Within optB86b-vdW, cubic Cs$_2$NaTlF$_6$ (cesium sodium thallium fluoride) (Fm$\bar{3}$m) is found to have a volume of 18 Å³ per atom.
orthorhombic B2 N4 Tm3 (Immm) was studied in r²SCAN, where its volume equals 11 Å³ per atom.
tetragonal SrS$_3$ (strontium sulfide) (P$\bar{4}$2$_1$m) was studied in r²SCAN, where its volume equals 23 Å³ per atom.
Within r²SCAN, tetragonal ordered Cs$_{0.5}$K$_{0.5}$MgF$_3$ (P4/mmm) is found to have a volume of 14 Å³ per atom.
orthorhombic As1 N1 V3 (Cmcm) was studied in r²SCAN, where its volume equals 12 Å³ per atom.
cubic Sr$_2$MnFeO$_6$ (strontium manganese iron oxide) (Fm$\bar{3}$m) was studied in r2SCAN+U, where its volume equals 11 Å³ per atom.
Within r²SCAN, tetragonal Hf-V-Ga compound HfV$_2$Ga$_4$ (I4/mmm) is found to have a volume of 15 Å³ per atom.
cubic Ca-La-Ni compound CaLaNi$_4$ (F$\bar{4}$3m) was studied in r²SCAN, where its volume equals 16 Å³ per atom.